Simulation summary

Calculations on an In atom (neighbours O at 2.10, 2.15, 2.17, 2.25, 2.27 and 2.54 Å; nearest metal Ga at 3.00 Å; 3.88 Å from the defect) at an O vacancy holding one H (charge 0; as H on metal; the missing O was bonded to 1 In, 1 Ga and 1 Zn; nearest metals Ga at 1.8 Å, Zn at 2.1 Å, In at 2.5 Å, Zn at 2.7 Å and Zn at 3.2 Å) in InGaZnO4 in the amorphous phase with LAK on r2SCAN geometries (remark: not checked against measurements; a learned potential made the glass; it may ionize in a larger cell; the isotropic part lacks core polarization; this form is never the stable one in HSE06) yield an A_iso(¹¹⁵In) of 178 MHz, a smallest-magnitude principal value of the ¹¹⁵In hyperfine tensor of 174 MHz, a principal hyperfine parameter Aii of ¹¹⁵In (second largest in magnitude) of 175 MHz and a ¹¹⁵In hyperfine coupling tensor principal component (largest in magnitude) of 186 MHz.